{"compound": "gaseous AsO2H", "system": "name: hydridodioxoarsenic", "method": "binary-encounter-Bethe (BEB) theory on G0W0 levels//ωB97X-D3(BJ)", "remark": "not checked against measurements", "total electron-impact ionization cross section at 12 eV [Å²]": 0.000814, "total electron-impact ionization cross section at 15 eV [Å²]": 0.578, "total electron-impact ionization cross section at 20 eV [Å²]": 1.98, "total electron-impact ionization cross section at 30 eV [Å²]": 4.10, "total electron-impact ionization cross section at 50 eV [Å²]": 6.08, "total electron-impact ionization cross section at 70 eV [Å²]": 6.66}
{"compound": "Br/Rh(111) with 12.1 Br atoms nm⁻² adsorbed on the originally clean surface", "system": "removal of one surface atom as RhBr3(g), 0.75 nm² cell", "method": "r2SCAN+rVV10", "remark": "not checked against measurements; a rebuilt layer, which a real surface needn't reach; an upper bound; r2SCAN+rVV10's magnetism here may be an artefact", "ΔE_removal at the most favorable site found, with any ligands drawn from the surface [eV]": 2.67}
{"compound": "indium gallium oxide (amorphous, 2 In per 1 Ga)", "system": "In atom (bonded to 6 O; 2.75 Å from the defect) at interstitial H (charge +1; as a hydroxyl; nearest metals In at 2.5 Å, In at 2.7 Å, Ga at 2.7 Å, In at 2.7 Å and In at 2.9 Å)", "method": "DFT (r2SCAN)", "remark": "such values missed their lab check, which had only other elements; a learned potential made the glass", "¹¹⁵In NQCC (C_Q) [MHz]": 141, "EFG asymmetry parameter η": 0.54}
{"compound": "reaction Al(CH3)2Cl* → Al(CH3)2* + Cl* on Al-terminated Al3Ta(110) precovered with 8.6 Cl per nm²", "system": "1.4 nm² cell", "method": "RPBE//rev-vdW-DF2", "remark": "the surface itself rearranges; an adsorbed state may be short-lived; the layer has a lower arrangement that the search missed; the layer rearranges into a higher form than its reference, and a lower one may exist; may include a further rebuilding of the surface; the reactant is unbound in this method, so this means little", "forward activation barrier from the adsorbed reactant [eV]": 0.71}